Calculated properties

Formula; Space group; System; Theory; Shortest Mn–Al bond length, q = +2 [Å]; Shortest Mn–Al bond length, q = +1 [Å]
ordered AlSb0.5As0.5; P-4m2, tetragonal; interstitial Mn, ordered alloy; DFT-HSE06; 2.79; 2.65